Simulation summary

With r²SCAN, we obtain for Heusler InZrAu2(111) surface (space group Fm-3m) an electron work function of 4.64 eV.

Calculations on Sr3NPo(110) surface (space group Pm-3m) with r2SCAN+rVV10 yield an electron work function of 2.75 eV.

With r2SCAN+rVV10, we obtain for CsCl-type InLa(211) surface an electron work function of 3.07 eV.

Calculations on the (101) surface of ZrHg (space group P4/mmm) with r2SCAN+rVV10 yield an electron work function of 4.34 eV.

Calculations on Ni3P(110) surface (space group Pm-3m) (spin-unpolarized) with GGA-PBE yield an electron work function of 4.91 eV.

With r²SCAN, we obtain for the (101) surface of BaAg2Ge2 (space group I4/mmm) an electron work function of 2.35 eV.

Calculations on Sn2AgY(111) surface (space group P4/mmm) with r²SCAN yield an electron work function of 4.01 eV.

Calculations on cubic VC(100) surface with r²SCAN yield an electron work function of 4.28 eV. Experiment gives VC (Fm-3m) a work function of 3.85 eV (298 K).

Calculations on the (010) surface of SrSn (space group Cmcm) with GGA-PBE yield an electron work function of 2.18 eV.

Calculations on Bi2Th(001) surface (space group P4/nmm) with r2SCAN+rVV10 yield an electron work function of 4.70 eV.

Calculations on rock salt SnAs(210) surface with r²SCAN yield an electron work function of 4.48 eV.

Calculations on PdCaH(101) surface (space group P4/mmm) with r²SCAN yield an electron work function of 3.17 eV.